First-principles data

Ni₂GeSe₃ [Imm2]
functional: r2SCAN
average Bader volume of Ni: 14.1 Å³
average Bader volume of Ge: 18.3 Å³
average Bader volume of Se: 25.2 Å³

Rb₄La₃CeS₈ [R3̄m]
functional: r2SCAN+rVV10
conduction-band density-of-states effective mass: 1.4 m₀
effective density of states in the conduction band at room temperature: 4e+19 per cm³
separation between the lowest conduction band and the next one of the same spin: 0.00 eV
opposite-spin CB edge relative to the overall CB minimum: 0.04 eV
m*_DOS,h: 16 m₀
effective density of states for holes at room temperature: 1.6e+21 per cm³

CaMn₄Se₈ [R3̄m]
functional: r2SCAN
ΔHf: -0.91 eV/atom

La₂MgFeO₆ [C2/m]
functional: r2SCAN+U
elastic stiffness constant C11: 284 GPa
elastic stiffness constant C12: 91.0 GPa
elastic stiffness constant C13: 95.7 GPa
elastic stiffness constant C22: 281 GPa
elastic stiffness constant C23: 94.0 GPa
elastic stiffness constant C33: 241 GPa

MgIrGa₂ [Cmcm]
functional: r2SCAN
ΔHf: -0.49 eV/atom

K₂HgSn [Cmcm]
functional: r2SCAN
distance between the nearest mercury and tin atoms: 2.78 Å
distance between the nearest potassium and tin atoms: 3.69 Å

NaScGeTe₃ [P2₁/m]
functional: r2SCAN+rVV10
Sc quadrupolar coupling constant CQ (absolute value): 3.93 MHz
highest ν_NQR(Sc): 0.843 MHz
Vzz at the Ge nucleus: -3.63 ×10²¹ V/m²
electric field gradient asymmetry η at the germanium nucleus: 0.63
Ge quadrupolar coupling constant CQ (absolute value): 17.2 MHz
highest ν_NQR(Ge): 2.78 MHz

CsSrHgF₆ [Imma]
functional: r2SCAN
net magnetic moment μ: 0.00 Bohr magnetons per atom